According to PBEsol, trigonal CdPbS2 (P3m1) has an E_form of -0.45 eV per atom.

At the HSE06 level, monoclinic Cu2GeHgS2SeTe (Cm) shows a computed band gap E_g of 0.77 eV.

According to SevenNet-0 (machine-learned potential), rhombohedral CdGd3O (R-3m) has a VRH shear modulus G of 26.71 GPa, a Hill-averaged Young's modulus of 70.62 GPa, an elastic constant C11 of 100.0 GPa, an elastic constant C12 of 46.89 GPa, an elastic constant C13 of 51.21 GPa and an elastic constant C33 of 95.45 GPa.

At the r2SCAN+D3(BJ) level, rhombohedral SbScSeTe2 (R3m) shows a volumetric mass density of 5.785 g/cc, an average nearest-neighbour interatomic distance of 2.873 Å, a unit-cell edge length a of 4.092 Å, a lattice constant c of 29.74 Å and a mean bond length between the Sc site and its 6 nearest neighbours of 2.843 Å.

According to optPBE-vdW, orthorhombic lutetium tantalate (Cmc21) (remark: doubtful: it includes the strain energy of another functional's geometry) has an E_form of -3.37 eV per atom.

At the SCAN+rVV10 level, tetragonal Cd2S2SeSn (I4mm) (+1.5% biaxial strain in (110), no Poisson relaxation) shows a mean density of states in a window of roughly ±0.2 eV centred on E_F of 0.122 states/eV per atom.

At the r2SCAN level, orthorhombic AlIn5P5Sb (Pmm2) (under uniaxial strain of +2% in the [100] direction, other dimensions fixed) (remark: doubtful) shows a harmonic average of the effective mass of holes over crystal directions of 0.174 m₀.

At the PBEsol level, FeCoGa (I4mm) shows an incompressibility of 169 GPa.